Simulation summary

Within rigid-ion Morse (force field), BaSrZr2O6 (R3m, #160) (remark: doubtful) is found to have a G_VRH of 102.7 GPa, a VRH Young's modulus of 259.0 GPa, an elastic stiffness constant C11 of 387.5 GPa, an elastic stiffness constant C12 of 77.59 GPa, an elastic stiffness constant C44 of 77.49 GPa and a Poisson's ratio from the Hill-averaged bulk and shear moduli of 0.261.
rock-salt AlN was studied in DFT-PBE, where its G_VRH equals 218.4 GPa, its VRH Young's modulus equals 505.2 GPa, its elastic stiffness constant C11 equals 413.8 GPa, its elastic stiffness constant C12 equals 161.2 GPa and its elastic stiffness constant C44 equals 315.1 GPa. In the lab, AlN (P63mc) shows a shear modulus of 130 GPa and a Young's modulus of 345 GPa (298 K).